DFT results

crystal; symmetry; case; functional; remark; result
monoclinic HgZnCdSe3; Cc; -2% strain applied along the [010] axis; HSE06; -; lowest optical phonon at the zone centre (negative if imaginary) 29.83 cm⁻¹
hexagonal CuF3; P6_322; -; optB86b-vdW; -; calculated band gap 0.00 eV
orthorhombic Au2GeSSe2; Cmc2_1; -; LC-ωPBE; doubtful: it relaxed to a cell whose proportions differ from the given one's by over 8%; calculated smallest direct gap 6.594 eV
orthorhombic HfV3C2N2; Pmmm; -; PET-MAD-S 1.6 (machine-learned potential); -; "shear modulus (Hill average) 139.4 GPa; Young's modulus (Hill average) 353.4 GPa; Poisson's ratio (Hill average) 0.267; longitudinal speed of sound in a polycrystal 7.337 km/s; transverse speed of sound in a polycrystal 4.135 km/s; elastic Debye temperature 640.9 K"
tetragonal Sc2PN; P4/mmm; under 4.5 GPa pressure; MS-PBEl; -; volume 15.1 Å³ per atom
tetragonal ReFe2Ni; P4/mmm; under 2.5 GPa pressure; PBEsol; doubtful: it relaxed to a cell whose proportions differ from the given one's by over 8%; volume 11.1 Å³ per atom
rhombohedral Ca2ScTaO6; R-3; -; r²SCAN; -; mean electron effective mass 0.83 electron masses
Mg2GeSiN4; I-4; -; GLLB-SC; -; calculated band gap 5.88 eV
tetragonal TaTiRu6; P4/mmm; -; HISS+SOC; -; calculated band gap 0.00 eV
orthorhombic Mn4Fe2Si5Ge; Imm2; -; PBEsol+DMFT; -; "largest lasting moment of a d shell in the paramagnet 1.493 μB; largest instantaneous moment of a d shell 2.327 μB"
tetragonal ZnZr3N4; I4/mmm; -; LDA; -; volume 11.3 Å³ per atom
trigonal MgLaCuP2; P3m1; -2.4% biaxial strain parallel to (11-20), zero out-of-plane strain; r²SCAN; -; static dielectric constant 18.7
trigonal Cu2GeTe3; P31m; -; HSE12s; -; calculated band gap 0.00 eV
tetragonal Cs3O4F; I4/mmm; cell parameters taken from Rb3O4F; r²SCAN; -; "mean distance to the nearest neighbour 2.048 Å; mean distance from the Cs site to its first shell of neighbours 2.933 Å"
tetragonal TaTiCrRu; P4mm; -; r²SCAN; -; formation energy -0.35 eV per atom
orthorhombic CdMg3Te4; Pmm2; -; SevenNet-0 (machine-learned potential); -; volume 34.9 Å³ per atom